Q: What does r²SCAN give for an In atom (with a share of the trapped electrons; neighbours O at 2.07, 2.09, 2.13 and 2.61 Å; nearest metal In at 2.75 Å; 3.02 Å from the defect) at interstitial H (charge -1; as a hydroxyl; nearest metals In at 2.6 Å, In at 2.7 Å, In at 3.0 Å, Zn at 3.0 Å and In at 3.2 Å) in a-InGaZnO (In:Ga:Zn = 4:2:3) (remark: a learned potential made the glass; metals trap two of the electrons, and in HSE06 such forms are almost never as stable as charge +1)?
A: The additional s electron count in the atom's sphere compared with its defect-free value is 0.10.

Task: estimate the r²SCAN result for a Ga atom (with a share of the trapped electrons; neighbours O at 1.83, 1.88 and 1.94 Å; nearest metal Ga at 2.48 Å; 1.69 Å from the defect) at an O vacancy (charge 0; the missing O was bonded to 1 In and 2 Ga; nearest metals Ga at 1.4 Å, Ga at 1.7 Å, In at 2.3 Å, Ga at 3.5 Å and Zn at 3.6 Å) in a-InGaZnO (In:Ga:Zn = 2:3:1) (remark: a learned potential made the glass).
Answer: additional s electron count in the atom's sphere compared with its defect-free value 0.08

Task: estimate the r²SCAN result for an In atom (with a share of the trapped electrons; neighbours O at 2.15, 2.16, 2.35 and 2.35 Å; nearest metal Zn at 2.96 Å; 1.63 Å from the defect) at an O vacancy holding one H (charge -1; as H on metal; the missing O was bonded to 1 Ga and 2 Zn; nearest metals In at 1.6 Å, In at 1.8 Å, Zn at 1.9 Å, Zn at 3.5 Å and In at 3.6 Å) in a-InGaZnO (In:Ga:Zn = 5:1:3) (remark: a learned potential made the glass; it may ionize in a larger cell; metals trap two of the electrons, and in HSE06 such forms are almost never as stable as charge +1).
Answer: additional s electron count in the atom's sphere compared with its defect-free value 0.15

Task: estimate the r²SCAN result for a Zn atom (with a share of the trapped electrons; neighbours O at 1.99, 2.12 and 2.15 Å; nearest metal Zn at 2.50 Å; 1.81 Å from the defect) at an O vacancy holding one H (charge -1; as H on metal; the missing O was bonded to 1 In, 1 Ga and 2 Zn; nearest metals Zn at 1.7 Å, Zn at 1.8 Å, Ga at 1.8 Å, In at 2.6 Å and Zn at 3.3 Å) in a-InGaZnO4 (cooling rate 270 K/ps) (remark: a learned potential made the glass; it may ionize in a larger cell; metals trap two of the electrons, and in HSE06 such forms are almost never as stable as charge +1).
Answer: additional s electron count in the atom's sphere compared with its defect-free value 0.09

Task: estimate the r²SCAN result for an In atom (with a share of the trapped electrons; neighbours O at 2.09, 2.16, 2.29 and 2.58 Å; nearest metal In at 2.76 Å; 2.74 Å from the defect) at an O vacancy holding one H (charge -1; as H on metal; the missing O was bonded to 1 In and 2 Zn; nearest metals Zn at 1.9 Å, Zn at 2.2 Å, In at 2.4 Å, In at 2.8 Å and Zn at 3.1 Å) in a-InGaZnO (In:Ga:Zn = 2:1:3) (remark: a learned potential made the glass; it may ionize in a larger cell; metals trap two of the electrons, and in HSE06 such forms are almost never as stable as charge +1).
Answer: additional s electron count in the atom's sphere compared with its defect-free value 0.19

Q: What does r²SCAN give for an In atom (with a share of the trapped electrons; neighbours O at 2.12, 2.12, 2.23, 2.33 and 2.64 Å; nearest metal In at 2.78 Å; 3.52 Å from the defect) at interstitial H (charge -1; as a hydroxyl; nearest metals Zn at 2.5 Å, Ga at 2.5 Å, Zn at 2.5 Å, In at 2.6 Å and In at 2.8 Å) in a-InGaZnO (In:Ga:Zn = 3:1:1) (remark: a learned potential made the glass; it may ionize in a larger cell; metals trap two of the electrons, and in HSE06 such forms are almost never as stable as charge +1; includes a lasting rearrangement of the glass)?
A: The additional s electron count in the atom's sphere compared with its defect-free value is 0.12.

Task: estimate the r²SCAN result for an In atom (with a share of the trapped electrons; neighbours O at 2.13, 2.25, 2.26 and 2.40 Å; nearest metal In at 2.89 Å; 1.94 Å from the defect) at an O vacancy holding one H (charge -1; as H on metal; the missing O was bonded to 3 In; nearest metals In at 1.9 Å, In at 2.0 Å, In at 2.4 Å, In at 2.7 Å and Zn at 4.0 Å) in amorphous In-Zn oxide (In:Zn = 5:1) (remark: a learned potential made the glass; the structure isn't a minimum in HSE06; it may ionize in a larger cell; metals trap two of the electrons, and in HSE06 such forms are almost never as stable as charge +1).
Answer: additional s electron count in the atom's sphere compared with its defect-free value 0.17

Q: What does r²SCAN give for an In atom (with a share of the trapped electrons; neighbours O at 2.08, 2.12, 2.22 and 2.33 Å; nearest metal In at 2.79 Å; 2.96 Å from the defect) at interstitial H (charge -1; as a hydroxyl; nearest metals Zn at 2.4 Å, Zn at 2.5 Å, Zn at 2.6 Å, Zn at 2.6 Å and Zn at 2.7 Å) in amorphous In-Zn-O with In:Zn = 1:3 (remark: a learned potential made the glass; it may ionize in a larger cell; metals trap two of the electrons, and in HSE06 such forms are almost never as stable as charge +1)?
A: The additional s electron count in the atom's sphere compared with its defect-free value is 0.10.

Task: estimate the r²SCAN result for an In atom (with a share of the trapped electrons; neighbours O at 2.07, 2.13, 2.27 and 2.34 Å; nearest metal In at 2.97 Å; 1.72 Å from the defect) at an O vacancy (charge 0; the missing O was bonded to 4 In; nearest metals In at 1.7 Å, In at 2.1 Å, In at 2.2 Å, In at 2.4 Å and Ga at 3.4 Å) in amorphous In-Ga-Zn oxide (In:Ga:Zn = 3:1:2) (remark: a learned potential made the glass; includes a lasting rearrangement of the glass).
Answer: additional s electron count in the atom's sphere compared with its defect-free value 0.13

Q: What does r²SCAN give for a Ga atom (with a share of the trapped electrons; neighbours O at 1.82, 1.88 and 1.91 Å; nearest metal Zn at 2.57 Å; 1.77 Å from the defect) at an O vacancy (charge 0; the missing O was bonded to 2 Ga and 2 Zn; nearest metals Zn at 1.7 Å, Ga at 1.8 Å, Ga at 1.8 Å, Zn at 2.6 Å and Zn at 3.1 Å) in amorphous Ga-Zn oxide (Ga:Zn = 1:1) (remark: a learned potential made the glass)?
A: The additional s electron count in the atom's sphere compared with its defect-free value is 0.06.

Task: estimate the r²SCAN result for a Zn atom (with a share of the trapped electrons; neighbours O at 1.97, 2.09 and 2.11 Å; nearest metal Zn at 2.42 Å; 1.53 Å from the defect) at an O vacancy holding one H (charge -1; as H on metal; the missing O was bonded to 4 Zn; nearest metals Zn at 1.5 Å, Zn at 1.7 Å, In at 2.1 Å, Zn at 2.7 Å and Zn at 3.3 Å) in a-InGaZnO (In:Ga:Zn = 1:1:4) (remark: a learned potential made the glass; it may ionize in a larger cell; metals trap two of the electrons, and in HSE06 such forms are almost never as stable as charge +1).
Answer: additional s electron count in the atom's sphere compared with its defect-free value 0.08

Q: What does r²SCAN give for a Ga atom (with a share of the trapped electrons; neighbours O at 1.88, 1.90 and 1.94 Å; nearest metal Ga at 2.51 Å; 1.44 Å from the defect) at an O vacancy (charge 0; the missing O was bonded to 1 In and 3 Ga; nearest metals Ga at 1.4 Å, Ga at 1.5 Å, Ga at 2.4 Å, In at 2.4 Å and Ga at 3.2 Å) in a-InGaZnO (In:Ga:Zn = 1:3:2) (remark: a learned potential made the glass)?
A: The additional s electron count in the atom's sphere compared with its defect-free value is 0.07.

Q: What does r²SCAN give for a Ga atom (with a share of the trapped electrons; neighbours O at 1.91, 1.99, 2.05 and 2.06 Å; nearest metal Ga at 2.51 Å; 1.42 Å from the defect) at an O vacancy (charge 0; the missing O was bonded to 3 Ga; nearest metals Ga at 1.4 Å, Ga at 1.6 Å, Ga at 2.1 Å, Ga at 2.8 Å and Ga at 3.4 Å) in a-InGaZnO (In:Ga:Zn = 1:4:1) (remark: a learned potential made the glass)?
A: The additional s electron count in the atom's sphere compared with its defect-free value is 0.11.

Q: What does r²SCAN give for an In atom (with a share of the trapped electrons; neighbours O at 2.09, 2.09 and 2.11 Å; nearest metal Ga at 2.61 Å; 2.21 Å from the defect) at an O vacancy holding one H (charge -1; as H on metal; the missing O was bonded to 3 In and 1 Ga; nearest metals In at 2.2 Å, In at 2.2 Å, Ga at 2.6 Å, In at 2.9 Å and In at 3.0 Å) in a-InGaZnO (In:Ga:Zn = 4:1:1) (remark: a learned potential made the glass; metals trap two of the electrons, and in HSE06 such forms are almost never as stable as charge +1; includes a lasting rearrangement of the glass)?
A: The additional s electron count in the atom's sphere compared with its defect-free value is 0.11.

Task: estimate the r²SCAN result for an In atom (with a share of the trapped electrons; neighbours O at 2.11, 2.22, 2.23 and 2.42 Å; nearest metal Zn at 2.56 Å; 2.94 Å from the defect) at an O vacancy holding one H (charge -1; as H on metal; the missing O was bonded to 2 In and 2 Zn; nearest metals Zn at 1.5 Å, Zn at 2.1 Å, In at 2.5 Å, In at 2.5 Å and In at 2.9 Å) in a-InGaZnO (In:Ga:Zn = 2:1:1) (remark: a learned potential made the glass; it may ionize in a larger cell; metals trap two of the electrons, and in HSE06 such forms are almost never as stable as charge +1; includes a lasting rearrangement of the glass).
Answer: additional s electron count in the atom's sphere compared with its defect-free value 0.18

Q: What does r²SCAN give for an In atom (with a share of the trapped electrons; neighbours O at 2.10, 2.15, 2.25 and 2.30 Å; nearest metal In at 2.84 Å; 1.83 Å from the defect) at an O vacancy (charge 0; the missing O was bonded to 4 In; nearest metals In at 1.7 Å, In at 1.8 Å, In at 2.5 Å, Zn at 2.9 Å and In at 2.9 Å) in amorphous In-Zn oxide (In:Zn = 1:2) (remark: a learned potential made the glass; includes a lasting rearrangement of the glass)?
A: The additional s electron count in the atom's sphere compared with its defect-free value is 0.08.

Task: estimate the r²SCAN result for an In atom (with a share of the trapped electrons; neighbours O at 2.07, 2.08, 2.11 and 2.19 Å; nearest metal In at 3.15 Å; 3.18 Å from the defect) at interstitial H (charge -1; as a hydroxyl; nearest metals In at 2.4 Å, In at 2.7 Å, In at 2.7 Å, In at 2.8 Å and In at 3.0 Å) in amorphous In-Ga oxide (In:Ga = 1:2) (remark: a learned potential made the glass; it may ionize in a larger cell; metals trap two of the electrons, and in HSE06 such forms are almost never as stable as charge +1; includes a lasting rearrangement of the glass).
Answer: additional s electron count in the atom's sphere compared with its defect-free value 0.05

Q: What does r²SCAN give for an In atom (with a share of the trapped electrons; neighbours O at 2.16, 2.18 and 2.22 Å; nearest metal In at 2.90 Å; 2.62 Å from the defect) at interstitial H (charge -1; as a hydroxyl; nearest metals In at 2.4 Å, In at 2.5 Å, In at 2.5 Å, In at 2.6 Å and In at 3.1 Å) in a-InGaZnO (In:Ga:Zn = 10:1:1) (remark: a learned potential made the glass; it may ionize in a larger cell; metals trap two of the electrons, and in HSE06 such forms are almost never as stable as charge +1; includes a lasting rearrangement of the glass)?
A: The additional s electron count in the atom's sphere compared with its defect-free value is 0.23.

Q: What does r²SCAN give for a Ga atom (with a share of the trapped electrons; neighbours O at 1.87, 1.88 and 1.93 Å; nearest metal In at 2.56 Å; 4.06 Å from the defect) at interstitial H (charge -1; as a hydroxyl; nearest metals Zn at 2.3 Å, Ga at 2.4 Å, Zn at 2.9 Å, In at 2.9 Å and Ga at 3.0 Å) in a-InGaZnO (In:Ga:Zn = 1:2:1) (remark: a learned potential made the glass; metals trap two of the electrons, and in HSE06 such forms are almost never as stable as charge +1; includes a lasting rearrangement of the glass)?
A: The additional s electron count in the atom's sphere compared with its defect-free value is 0.08.

Task: estimate the r²SCAN result for a Zn atom (with a share of the trapped electrons; neighbours O at 1.96 and 2.01 Å; nearest metal Zn at 2.45 Å; 1.54 Å from the defect) at an O vacancy holding one H (charge -1; as H on metal; the missing O was bonded to 1 Ga and 3 Zn; nearest metals Zn at 1.5 Å, Zn at 1.6 Å, Zn at 1.8 Å, Zn at 2.0 Å and Zn at 3.3 Å) in amorphous Ga-Zn-O with Ga:Zn = 1:2 (remark: a learned potential made the glass; metals trap two of the electrons, and in HSE06 such forms are almost never as stable as charge +1).
Answer: additional s electron count in the atom's sphere compared with its defect-free value 0.11

Q: What does r²SCAN give for an In atom (with a share of the trapped electrons; neighbours O at 2.15, 2.24, 2.24, 2.30 and 2.44 Å; nearest metal Ga at 2.68 Å; 2.86 Å from the defect) at interstitial H (charge -1; as a hydroxyl; nearest metals Ga at 2.4 Å, Ga at 2.5 Å, Ga at 2.5 Å, Ga at 2.8 Å and In at 2.9 Å) in amorphous In-Ga-O with In:Ga = 1:1 (remark: a learned potential made the glass; it may ionize in a larger cell; metals trap two of the electrons, and in HSE06 such forms are almost never as stable as charge +1; includes a lasting rearrangement of the glass)?
A: The additional s electron count in the atom's sphere compared with its defect-free value is 0.12.

Q: What does r²SCAN give for an In atom (with a share of the trapped electrons; neighbours O at 2.10, 2.17, 2.24, 2.37 and 2.49 Å; nearest metal In at 3.07 Å; 1.82 Å from the defect) at an O vacancy holding one H (charge -1; as H on metal; the missing O was bonded to 2 In and 1 Zn; nearest metals In at 1.6 Å, In at 1.8 Å, Zn at 2.3 Å, In at 3.2 Å and In at 3.3 Å) in amorphous In-Zn-O with In:Zn = 1:1 (remark: a learned potential made the glass; the structure isn't a minimum in HSE06; it may ionize in a larger cell; metals trap two of the electrons, and in HSE06 such forms are almost never as stable as charge +1)?
A: The additional s electron count in the atom's sphere compared with its defect-free value is 0.06.

Task: estimate the r²SCAN result for an In atom (with a share of the trapped electrons; neighbours O at 2.12, 2.12 and 2.20 Å; nearest metal In at 2.79 Å; 2.3 Å from the defect) at an O vacancy holding one H (charge -1; as H on metal; the missing O was bonded to 2 In and 2 Zn; nearest metals Zn at 2.0 Å, Zn at 2.1 Å, In at 2.1 Å, In at 2.3 Å and In at 3.7 Å) in amorphous In-Ga-Zn oxide (In:Ga:Zn = 5:1:6) (remark: a learned potential made the glass; metals trap two of the electrons, and in HSE06 such forms are almost never as stable as charge +1; includes a lasting rearrangement of the glass).
Answer: additional s electron count in the atom's sphere compared with its defect-free value 0.11

Task: estimate the r²SCAN result for an In atom (with a share of the trapped electrons; neighbours O at 2.16, 2.18, 2.20, 2.22 and 2.33 Å; nearest metal Zn at 3.13 Å; 1.8 Å from the defect) at an O vacancy (charge 0; the missing O was bonded to 2 In and 1 Ga; nearest metals In at 1.7 Å, In at 1.8 Å, Ga at 2.4 Å, In at 3.0 Å and Ga at 3.4 Å) in a-InGaZnO (In:Ga:Zn = 3:2:1) (remark: a learned potential made the glass).
Answer: additional s electron count in the atom's sphere compared with its defect-free value 0.05